DFT results

- SnInNiPd in F-43m: SevenNet-0 (machine-learned potential) energy of formation -0.3 eV per atom